r2SCAN predicts that a neutral O monovacancy in cristobalite silicon(IV) oxide (space group No. 92) (oxygen-rich, 24 atoms/cell) has a defect formation energy of 5.54 eV.

r2SCAN gives 2H-tungsten(IV) telluride (remark: doubtful: it includes the strain energy of another functional's geometry) a ΔE_f of -0.08 eV per atom. In experiments on WTe2 (Pmn21), the formation enthalpy is -38 kJ/mol (single crystal, 298.15 K, fluorine combustion calorimetry).

PBE gives orthorhombic Li4Cl3Br (space group No. 65) a lattice parameter a of 7.412 Å, a length of lattice vector b of 10.47 Å and a unit cell dimension c of 3.708 Å.

PBE0@PBE gives a sheet of In2SeS (space group R3m) (2 layers) (remark: doubtful) a valence band maximum below the vacuum level of 6.79 eV.

optB88-vdW predicts that a (101)-oriented surface of tetragonal WPt (space group No. 123) (d_slab = 11.4 Å) has an electronic density of states near the Fermi level (within about 0.2 eV) of 0.978 states/eV per atom.

LDA predicts that CsCl-type LiHg has an electronic density of states near the Fermi level (within about 0.4 eV) of 0.313 states/eV per atom.

WC predicts that orthorhombic HfZr2N4 (space group No. 74) (remark: doubtful: it includes the strain energy of another functional's geometry) has an enthalpy of mixing ΔH_mix from the Fd-3m end members Hf3N4 and Zr3N4 of -3.875 meV atom⁻¹.

PBE gives a (11-20)-oriented surface of trigonal Cd2STe (space group No. 156) (d_slab = 8.7 Å) an electron affinity of 3.93 eV.

SCAN gives a (100)-oriented surface of monoclinic RbGeCl3 (rubidium germanium trichloride) (space group No. 11) (d_slab = 10.9 Å) an electron affinity of 2.03 eV.

r2SCAN predicts that a (11-20)-oriented surface of rhombohedral NaCu4Sb2 (space group No. 166) (d_slab = 10.7 Å) has an E_vac − E_F of 4.28 eV.

MACE-MPA-0+D3(BJ) (machine-learned potential) gives a neutral O interstitial in alpha-Ga4GeO8 (space group No. 12) (26-atom cell, chemical potentials of the pure elements) a defect formation energy of 1.76 eV.

rev-vdW-DF2 gives an ultrathin sheet of molybdic anhydride-II (space group No. 11) (layer count 1) an electron affinity of 7.02 eV. As measured, MoO3 (Pnma) has an electron affinity of 6.4 eV.

MACE-MPA-0 (machine-learned potential) predicts that hexagonal TiCoSi (space group No. 189) has a cell volume per atom of 12.9 Å³/atom.

PET-OMAD-S (machine-learned potential) gives monoclinic Ti4Ta2NbMoC8 (space group No. 6) a ΔE_f of -0.74 eV per atom.

rVV10 gives an ultrathin sheet of 1T-TiSSe (space group No. 156) (number of layers: 2) an electronic density of states at the Fermi level N(E_F) of 0.241 states/eV per atom.

PBEsol gives a (010)-oriented surface of diaspore (HAlO2) (space group No. 62) (d_slab = 7.1 Å) an electron affinity of 2.64 eV.

PET-MAD-S 1.6 (machine-learned potential) gives orthorhombic Al5P3As2 (space group No. 44) a Θ_D (elastic) of 463.8 K.

LDA predicts that NiAs-type SnCu (space group P63/mmc) has a lattice parameter a of 4.070 Å, a unit cell dimension c of 4.925 Å, a density of 8.567 g/cm3, a mean nearest-neighbour distance of 2.558 Å and a smallest interatomic separation of 2.462 Å. In experiments on it, a = 4.198, c = 5.096 Å (NiAs type).

vdW-DF-cx predicts that an ultrathin sheet of rhombohedral NbSSe (space group No. 160) (layer count 1) (remark: doubtful: it includes the strain energy of another functional's geometry) has a ΔE_f of -1.00 eV per atom.

PET-OMat-S (machine-learned potential) gives a (100)-oriented surface of orthorhombic Ni2GaSb (space group No. 31) (d_slab = 3.7 Å) a surface energy σ of 0.91 J m-2.

r2SCAN gives tetragonal LaGe2NbO8 (space group No. 119) a cell volume per atom of 12.7 Å³/atom.

WC gives a (110)-oriented surface of c-boron monophosphide (d_slab = 11.3 Å) an electron affinity of 5.15 eV.

PBE+D3(BJ) predicts that an ultrathin sheet of rhombohedral InSbSeTe2 (space group No. 160) (layer count 1) has a calculated E_gap of 0.52 eV.

RPBE+D3 predicts that triclinic NaLiH8N6C6O8 (space group No. 1) has a calculated E_gap of 4.66 eV.